First-principles data

Formula & Symmetry & System & Functional & Remark & Result \\
\hline
gaseous SnCl3(OSiH3) & - & name: trichloro(siloxo)tin & ωB97M-V//ωB97X-D3(BJ) & not checked against measurements & vertical IE 11.36 eV; EA (vertical) 1.03 eV; adiabatic electron affinity (AEA) 2.41 eV; VDE (anion) 3.79 eV \\
otherwise H-covered Si(001)-2×1 with rebonded SB steps & - & reaction SiH3* + H* → SiH2* + H2(g) (elimination from an adsorbed fragment; the group's H leaves with the other site's H) at two neighbouring rebonded atoms at a step's foot (Si-SiH3 and Si-H), 4.73 nm² cell & r²SCAN+rVV10 & not checked against measurements & ΔE_rxn (separated products) 1.23 eV; reaction energy with products still adsorbed 1.17 eV; E_des of the gaseous product 0.06 eV \\
[Al(C6H16NO3)(OH)(H2O)4]³⁺(aq) & - & octahedral, singlet, ligand bound by 1 alcohol OH, protonated at alcohol O ×2, amine N and coordinated alcohol O; ligand, in any protonation state: triethanolamine & ωB97M-V/SMD//B3LYP-D4 with no outer waters & - & Wiberg bond order from Al to the ligand's alcohol OH 0.33; Wiberg index for the aluminum–hydroxide bond 0.53; smallest Wiberg bond order among the Al–OH2 bonds 0.34; maximum Al–OH₂ Wiberg bond index 0.38 \\
amorphous indium gallium zinc oxide with an atomic ratio of In:Ga:Zn = 4:2:3 & - & O atom (bonded to 4 Zn; 2.91 Å from the defect) at interstitial H (charge -1; as a hydroxyl; nearest metals Ga at 2.3 Å, Zn at 2.5 Å, Zn at 2.5 Å, Zn at 2.5 Å and Ga at 2.6 Å) & HSE06 on r²SCAN geometries & such values missed their lab check; a learned potential made the glass; it may ionize in a larger cell; metals trap two of the electrons, and in HSE06 such forms are almost never as stable as charge +1 & C_Q(¹⁷O) -2.35 MHz \\
tungsten disilicide (WSi2) & I4/mmm & free-standing [001] nanowire (d = 1.03 nm), 48 atoms per unit cell, composition W16Si32 & r2SCAN & this method missed its lab check on elements' work functions & work function Φ 4.51 eV \\
gaseous TiCl2(OtBu) & - & name: (tert-butoxo)dichlorotitanium & binary-encounter-Bethe (BEB) theory on Hartree-Fock orbitals with an ωB97M-V threshold & not checked against measurements; Hartree-Fock's electronic state may differ from DFT's & electron-impact ionization rate constant (Maxwellian EEDF, T_e = 2 eV) 5e-16 m³/s; electron-impact ionization rate constant (Maxwellian EEDF, T_e = 3 eV) 3.9e-15 m³/s; electron-impact ionization rate constant (Maxwellian EEDF, T_e = 5 eV) 2.6e-14 m³/s; electron-impact ionization rate constant (Maxwellian EEDF, T_e = 10 eV) 1.4e-13 m³/s \\
gas-phase dissociative ionization e⁻ + TaMeCl3 → TaCl3 + CH3⁺ + 2 e⁻ & - & - & PBE0-D3(BJ)//ωB97X-D3(BJ) & not checked against measurements; a ground state's spin is unsure & E_th (thermochemical, 0 K) 12.86 eV \\
Pt_4 on O-terminated TiN(111), O filling every site of the next N layer & - & lowest-energy isomer identified, without surface reaction & PBEsol & the same calculation in r2SCAN+rVV10 missed its lab check; a larger cell may hold a lower, longer shape; rests on an intact structure that is metastable against reacting with the surface; the program warned about an electronic state; an idealized termination & average binding energy per atom of the supported cluster, free-atom reference (positive = bound) 3.88 eV \\
amorphous SiO2 with 4.1 OH per nm² & - & C atom (in C4H8O; bonded to 2 H and 2 C; C-C 1.51 to 1.52 Å) of reacted butanal (inserted into a surface Si-O bond), coverage 0.69 per nm² & r²SCAN+rVV10 & one small patch, and a learned potential made the glass; the surface is metastable, as it has a lower form; other products may be lower & min. C-H bond distance 1.09 Å; largest bonded C–H distance 1.10 Å; vertical position with respect to the top non-H surface atom prior to adsorption 0.3 Å \\
bare amorphous InGaZnO4 substrate & - & C atom (in CHO2; bonded to H and 2 O) of reacted HCOOH (split into CHO2 (on In and Zn) and H (on O)), surface coverage 0.86 nm⁻² & HSE06 ΔSCF on r²SCAN+rVV10 geometries & its lab check passed, but had no case like this; one small patch, and a learned potential made the glass; other products may be lower; less sure, as electrons probably drifted into a level that the hole pulls down & C 1s binding energy (referenced to the vacuum level of the adsorbate-free surface, calibrated to one measured line) 295.10 eV \\
bare W(110) & - & reaction AlMe3 → AlMe2* + Me* (AlMe3 = trimethylaluminium) at a full inhibitor layer of bis(dimethylamino)dimethylsilane (bound by SiMe2(NMe2)2 → SiC4H12N* + C2H6N*; 1.3 per nm²), less one molecule per cell,, 1.48 nm² cell, gas at 10 Pa & transition-state theory on r²SCAN+rVV10 & not checked against measurements; from a constrained structure, not a true saddle; with estimated vibrations & log10 of the attempt frequency for reaction from the adsorbed state in s⁻¹ at 250 °C 13.1; log10 of the forward rate constant from the adsorbed state (s⁻¹) at 250 °C 11.0 \\
4H-silicon carbide & P63mc & (As_Si–v_C) defect complex, 4H polytype, charge +2, spin 1/2, on the hexagonal site of C and the hexagonal site of Si, about C3v symmetry, nucleus: C with 3 Si at 1.89 to 1.90 Å and 1 As at 1.95 Å, 1.95 Å from the atom with the most spin, mean of 3 alike & r²SCAN on HSE06 geometries & in a test radical the isotropic part was over 25% off the all-electron value & ¹³C isotropic hyperfine parameter a_iso 18.9 MHz; b(¹³C) (where A∥ = a + 2b) 5.39 MHz \\